## a single W adatom on Mg(0001)
r2SCAN+rVV10 results
remark: the adatom is metastable, as it's lower once it enters or rearranges the surface
d_min(adatom–Mg) at the lowest-energy adsorption site: 2.74 Å
height above the topmost atom of the clean surface at the most stable adsorption site: 1.84 Å
adatom local spin magnetic moment, magnitude, by Hirshfeld analysis at the energetically most favourable site: 4.22 μ_B